DFT results

We ran PET-MAD-S 1.6+D3(BJ) (machine-learned potential) on orthorhombic ordered Cd0.6Hg0.4S0.4Te0.6 in Imm2 and found that its lowest q = 0 optical phonon frequency ν_opt (minus sign if imaginary) is 20.49 cm⁻¹.